{"formula": "orthorhombic LiSbSr", "sg": "Pnma, No. 62", "case": "(1 0 1) facet, terminated by Sb over 2 Sr, from the bulk band edges", "xc": "HSE06 hybrid DFT", "ionization potential (IP) [eV]": 3.20}